Within r2SCAN, interstitial N at the coincidence interface of Si-terminated CoSi2(111) with Si-terminated 3C-SiC(111) (one solute atom per 1.10 nm², matched at 9:13 surface cells, rotated by 13.9°, SiC strained by 1.5% and 1.5%) (remark: not checked against measurements; an idealized interface, with no sites tried inside the SiC; includes a transfer of charge that parted faces wouldn't have) is found to have a free-surface segregation energy from its most stable form, which pushes one Co off its site into an interstice, in bulk CoSi2 (negative if bound) (solute on the SiC fracture surface) of -2.38 eV.